Ba3FeSn2O9 (space group P-3m1); DFT (PBEsol); net magnetic moment: 0.27 μB/atom
MnNi5Ga4 (space group P4/mmm), at 20 GPa; LAK; net magnetic moment: 0.50 μB/atom
monoclinic Cu4FeSi2S7 (space group C2, #5); TASK (remark: not the ground state); net magnetic moment: 0.29 μB/atom
trigonal Pt3Co5Pd2 intermetallic (space group P3m1, #156), at the lattice parameters of Fe3Co5Pd2; mTASK; net magnetic moment: 1.18 μB/atom
trigonal cobalt aluminum silicide (Co3Al2Si) (space group P-3m1, #164); DFT (PBEsol); net magnetic moment: 0.20 μB/atom
monoclinic H4FeO2Br2 (space group C2/m, #12); HLE16; net magnetic moment: 0.44 μB/atom
monoclinic Sr2CrSbO6 (space group C2/m, #12), 120-degree spiral spin configuration; HSE06 hybrid DFT; net magnetic moment: 0.00 μB/atom
monoclinic Co2Pt intermetallic (space group C2/m, #12), magnetic configuration: parallel; r²SCAN+SOC; net magnetic moment: 1.34 μB/atom
rhombohedral manganese aluminum titanium oxide (MnAl2TiO6) (space group R3, #146), ε_biax = +1% in the (0001) plane; r2SCAN meta-GGA (remark: not the ground state); net magnetic moment: 0.50 μB/atom
rhombohedral dysprosium rubidium selenide (DyRbSe2) (space group R-3m, #166); DFT (PBEsol); net magnetic moment: 1.25 μB/atom
orthorhombic cadmium strontium manganese oxide (CdSr2MnO5) (space group Immm, #71); r2SCAN meta-GGA (remark: not the ground state); net magnetic moment: 0.33 μB/atom
orthorhombic MnNF (space group Pmn2_1, #31); PBEsol+U; net magnetic moment: 0.00 μB/atom
hexagonal Co3Ni intermetallic (space group P6_3/mmc, #194), uniaxial strain ∥ [1-100]: -2.4%, transverse dimensions constant; DFT (PBEsol); net magnetic moment: 1.35 μB/atom
hexagonal samarium cobalt boride (SmCo3B2) (space group P6/mmm, #191), uniaxial strain ε = -3.6% along [0001]; DFT (PBEsol) (remark: doubtful); net magnetic moment: 0.94 μB/atom; vs measured: unstrained SmCo3B2 (P6/mmm): saturation moment per atom 0.02 μB
monoclinic zirconium niobium vanadium nitride (ZrNb2VN4) (space group P2/m, #10), AFM, alternating (001) planes; DFT (PBEsol); net magnetic moment: 0.00 μB/atom
rhombohedral Ba2CoB2O6 (space group R-3m, #166), ε_biax = +1.2% in the (0001) plane; r2SCAN meta-GGA; net magnetic moment: 0.27 μB/atom
orthorhombic MnFeCoNi5 intermetallic (space group Amm2, #38); optB88-vdW+SOC; net magnetic moment: 1.28 μB/atom
monoclinic vanadium cadmium iodide (VCdI4) (space group C2/m, #12); vdW-DF-C09; net magnetic moment: 0.50 μB/atom
tetragonal MnNi5In4 intermetallic (space group P4/mmm, #123); DFT-LDA; net magnetic moment: 0.39 μB/atom
trigonal sodium manganese vanadium fluoride (NaMnVF6) (space group P312, #149); DFT (PBEsol); net magnetic moment: 0.78 μB/atom
monoclinic strontium tin iridium oxide (Sr2SnIrO6) (space group C2/m, #12); PBEsol+SOC; net magnetic moment: 0.02 μB/atom
rutile MnO2, ε_biax = +1.5% in the (001) plane; DFT-LDA; net magnetic moment: 0.00 μB/atom
trigonal lanthanum titanium oxide (LaTiO3) (space group P3m1, #156), at the lattice parameters of LaScO3; r2SCAN meta-GGA; net magnetic moment: 0.20 μB/atom; vs measured: unstrained LaTiO3 (phase not stated): saturation moment per atom 0.0014 μB (polycrystal, 4.2 K, weak ferromagnet, approximate value)
Sn2NiF6 (space group P-3), spins ferromagnetic; BEEF-vdW; net magnetic moment: 0.22 μB/atom
triclinic HgMn2Zn2STe4 (space group P1, #1); HLE16; net magnetic moment: 1.00 μB/atom
orthorhombic Ni2Cu3 intermetallic (space group Immm, #71), ε_biax = -1% in the (100) plane; HISS (remark: doubtful: the cells may be in different spin or electronic states, so their differences needn't come from the stated change); net magnetic moment: 0.37 μB/atom
tetragonal RhCo4 intermetallic (space group I4/m, #87); DFT (PBEsol); net magnetic moment: 1.49 μB/atom
Fe2PtNiN (space group P4/mmm), at 10 GPa; TM; net magnetic moment: 1.25 μB/atom
Fe4IrAl5 (space group P4/mmm), +1.6% biaxial strain in the (001) plane, other dimensions held; DFT (PBEsol); net magnetic moment: 0.26 μB/atom
Co3FeNi2 (space group P3m1); N12; net magnetic moment: 1.35 μB/atom
Ta5WCo4 (space group P4/mmm), on the lattice of Ta5WMo4; GAM; net magnetic moment: 0.71 μB/atom
monoclinic silver iron iodide (AgFeI4) (space group C2, #5); r2SCAN meta-GGA; net magnetic moment: 0.00 μB/atom